First-principles data

Crystal & Symmetry & System & Method & Remark & Result \\
\hline
MoN & P3m1 & neutral O interstitial, 36-atom cell & r2SCAN & - & average DOS within approximately ±0.4 eV of the Fermi level 0.503 states/eV per atom \\
BiP₆ & P1̄ & - & PBEsol & - & average DOS within approximately ±0.4 eV of the Fermi level 0.400 states/eV per atom \\
Ni₅Hf & F4̄3m & Pt-for-Ni substitution (Pt_Ni) (6-fold site), 1 in every 20 substituted & PBE & doubtful & average DOS within approximately ±0.4 eV of the Fermi level 1.103 states/eV per atom; spin polarization near the Fermi level -14.94 % \\
W4Mo & R-3m & - & r2SCAN & - & average DOS within approximately ±0.4 eV of the Fermi level 0.459 states/eV per atom \\
NbZrHfTe₆ & - & Br-for-Te substitution (Br_Te) (next to 1 Hf and 2 Zr) in a sheet, 1 in every 18 substituted & PBEsol & - & average DOS within approximately ±0.4 eV of the Fermi level 0.509 states/eV per atom \\
AgHf₂ & I4/mmm & Sc-for-Hf substitution (Sc_Hf), x_Sc = 25% & r2SCAN & - & average DOS within approximately ±0.4 eV of the Fermi level 0.606 states/eV per atom \\
TaZrHfSe₆ & - & 2D sheet & PBEsol & - & average DOS within approximately ±0.4 eV of the Fermi level 0.327 states/eV per atom \\
AlZn & P-6m2 & - & PBE+D3 & doubtful & average DOS within approximately ±0.4 eV of the Fermi level 0.312 states/eV per atom \\
Co2Ni2GeSi3 & Amm2 & - & LAK & - & average DOS within approximately ±0.4 eV of the Fermi level 0.248 states/eV per atom; spin polarization near the Fermi level -31.94 %; largest local magnetic moment (spin contribution) 1.003 μB \\
Ti3AlC2 & P63/mmc & P substituting for C, 25% P & LDA & - & average DOS within approximately ±0.4 eV of the Fermi level 0.495 states/eV per atom \\
ordered NbW₀.₅Mo₀.₅S₄ & P3m1 & Ta-for-Nb substitution (Ta_Nb) (site 1 of 2), x_Ta = 12.5% & GFN1-xTB (tight binding) & - & average DOS within approximately ±0.4 eV of the Fermi level 0.464 states/eV per atom \\
Cu₃Pt & Pm3̄m & Pb-for-Pt substitution (Pb_Pt), x_Pb = 25% & PBEsol & - & average DOS within approximately ±0.4 eV of the Fermi level 0.279 states/eV per atom \\